First-principles data

aqueous cleavage of the Si-O bond of SiF2-O in the ring SiF2O(SiH2O)3 (a cluster model of SiO2) by water (helped by H3PO4), 3 extra explicit H2O, [etchant] = 1 M, associative pathway
functional: LC-ωPBE-D3(BJ)/SMD//B3LYP-D4
remark: this method missed its lab check
maximum Gibbs energy rise from the reactants or any minimum to a later transition state at 25 °C: 47.8 kJ mol⁻¹
log10 of the per-bond transition state theory rate in s⁻¹ at 25 °C in 1 M etchant: 4.4

amorphous In-Ga-Zn oxide (In:Ga:Zn = 1:3:2), O atom (neighbours Zn at 1.93 Å (which has 5 O), In at 2.10 Å (6 O), In at 2.12 Å (6 O)), defect-free, quenched sample 3, 1 eV broadening, energy scale calibrated to ZnO's measured peak
functional: LAK with a full core hole on r2SCAN geometries
remark: such values missed their lab check; a learned potential made the glass
photon energy at which the O K-edge absorption cross section first reaches 0.25 Mb: 531.19 eV
intensity-weighted mean energy of the O K-edge absorption (528–548 eV): 538.16 eV
O K-edge XAS peak position (1st of 4 peaks): 532.8 eV
O K-edge XAS peak position (peak 2 of 4): 536.9 eV
O K-edge absorption peak energy (3rd of 4 peaks): 539.8 eV
O K-edge XAS peak position (4th of 4 peaks): 543.4 eV

amorphous InGaZnO4 cooled from the melt at 3 K/ps, O atom (of a hydroxyl; neighbours Zn at 1.97 Å (which has 4 O), Zn at 1.99 Å (5 O); H at 0.972 Å; 0.97 Å from the defect) at interstitial H (charge +1; as a hydroxyl; nearest metals Zn at 2.4 Å, Zn at 2.5 Å, In at 2.7 Å, Ga at 2.7 Å and Zn at 2.8 Å)
functional: LAK on r2SCAN geometries
remark: such values missed their lab check; a learned potential made the glass; includes a lasting rearrangement of the glass; the sign means little, as η is near 1
C_Q(¹⁷O): -6.52 MHz
quadrupolar asymmetry: 0.89

the gas-phase dissociative ionization e⁻ + GeH2(NMe3) → GeH(NMe3) + H⁺ + 2 e⁻
functional: B2GP-PLYP-D3(BJ)//ωB97X-D3(BJ)
remark: not checked against measurements
thermochemical reaction threshold ΔE(0 K): 16.52 eV